Calculated properties

compound; case; theory; remark; reaction energy to the adsorbed products, relative to the separated reactants [eV]
clean Ru(0001) surface; "reaction HfI4 → HfI3* + I* at a full inhibitor layer of pyridine (bound by pyridine → pyridine*; 2.5 per nm²), 1.57 nm² surface unit cell"; rev-vdW-DF2//r2SCAN+rVV10; "not checked against measurements; the inhibitors move aside, over an unknown barrier"; -1.45